First-principles data

Q: What does HSE06 give for a pair made of substitutional F on the O site and substitutional La on the Al site (F_O–La_Al) in α-alumina (space group R-3c) (charge 0, spin 1/2, about C1 symmetry, nucleus: O with 4 Al at 1.87 to 2.01 Å, 1.9 Å from the atom with the most spin) (remark: this charge is never the stable one)?
A: The principal ¹⁷O hyperfine value (smallest in size) is -60.0 MHz, the principal ¹⁷O hyperfine value (middle in size) is -60.3 MHz, the principal ¹⁷O hyperfine value (largest in size) is -75.3 MHz and the core-polarization part of the isotropic ¹⁷O hyperfine coupling is 2.75 MHz.

Task: estimate the HSE06 result for a pair made of substitutional La on the Hf site and substitutional Lu on the Hf site (La_Hf–Lu_Hf) in monoclinic hafnium oxide (charge -1, spin 1/2, about C1 symmetry, nucleus: O with 1 Hf at 2.07 Å, 1 O at 2.13 Å, 1 Lu at 2.14 Å and 1 La at 2.30 Å, with the most spin) (remark: this charge is never the stable one).
Answer: principal ¹⁷O hyperfine value (smallest in size) 32.4 MHz, principal ¹⁷O hyperfine value (middle in size) 33.7 MHz, principal ¹⁷O hyperfine value (largest in size) -231 MHz and core-polarization part of the isotropic ¹⁷O hyperfine coupling 75.6 MHz